Calculated properties

When the recoil ejection of AlBr from the surface of surface obtained by adding 3.6 Br atoms per nm² to bare Al(111) (center-of-mass impulse on AlBr along the outward normal, with its Al atom 2.35 Å below the highest atom and 6 Al-Al bonds to the substrate, cell area 0.83 nm², T = 0 K) is calculated with r2SCAN molecular dynamics (remark: not checked against measurements), the outward translational energy of desorbed AlBr (estimated, 2.862 eV recoil) is 0.04 eV, the outward translational energy of desorbed AlBr (estimated, 3.023 eV recoil) is 0.23 eV and the outward translational energy of desorbed AlBr (estimated, 3.752 eV recoil) is 0.97 eV.